[GGA-PBEsol] MgZr3 [Cmcm]: density of states within about 0.2 eV of the Fermi energy = 1.166 states/eV per atom, shear modulus (VRH average) = 24.10 GPa, Hill-averaged Young's modulus = 65.84 GPa, Poisson's ratio from the Hill-averaged bulk and shear moduli = 0.366, longitudinal wave velocity of the polycrystalline aggregate = 4.507 km s⁻¹, transverse sound velocity vt of the polycrystalline aggregate = 2.074 km s⁻¹
[DFT-LDA] In4PN2Sb [P-4m2]: density of states within about 0.2 eV of the Fermi energy = 0.246 states/eV per atom
[GGA-PBEsol] Y2LuAlO [P4/mmm]: density of states within about 0.2 eV of the Fermi energy = 0.580 states/eV per atom, shear modulus (VRH average) = 56.75 GPa, Hill-averaged Young's modulus = 141.2 GPa, stiffness matrix element C11 = 169.6 GPa, stiffness matrix element C12 = 38.51 GPa, stiffness matrix element C13 = 57.73 GPa
[GGA-PBEsol] Ti3Si4 [I4/mmm], lattice parameters set to W3Si4 values: density of states within about 0.2 eV of the Fermi energy = 0.879 states/eV per atom
[WC] Zr2GaC [P63/mmc]: density of states within about 0.2 eV of the Fermi energy = 0.359 states/eV per atom, total energy with respect to the R3m structure = -26.08 meV/atom
[AM05] LaHgSi [I4_1md]: density of states within about 0.2 eV of the Fermi energy = 0.609 states/eV per atom
[HSE06 hybrid DFT] ordered Sr0.5Ca0.5Br [R-3m], +3% uniaxial deformation along [1-100]: density of states within about 0.2 eV of the Fermi energy = 0.305 states/eV per atom, mean Fermi speed = 4.672 10⁵ m/s, E(ε) − E(0) = 2.103 meV/atom, applied uniaxial stress (σ > 0 for tension) = 0.526 GPa
[LDA (VWN)] TiP-type zirconium monoarsenide [P6_3/mmc], at 2.5 GPa: density of states within about 0.2 eV of the Fermi energy = 0.318 states/eV per atom
[GGA-PBEsol] Mo2Ru3 [I4/mmm]: density of states within about 0.2 eV of the Fermi energy = 1.246 states/eV per atom, intraband plasma frequency ωp (isotropic average) = 4.206 eV, Drude ħω_p (ab-plane component) = 4.210 eV, c-axis unscreened plasma energy = 4.197 eV, bulk resistivity × MFP, directional mean = 9.000 10⁻¹⁶ Ω m², in-plane ρλ product = 8.717 10⁻¹⁶ Ω m²
[DFT-LDA] NbMo2Si6 [C222], +2% equibiaxial strain in (001), other strain components zero: density of states within about 0.2 eV of the Fermi energy = 0.297 states/eV per atom
[rSCAN] YRu2Ga2C [P4/mmm], lattice parameters set to YFe2Ga2C values: density of states within about 0.2 eV of the Fermi energy = 0.460 states/eV per atom
[r²SCAN+SOC] Ag2ZnPbTe4 [I-4]: density of states within about 0.2 eV of the Fermi energy = 0.137 states/eV per atom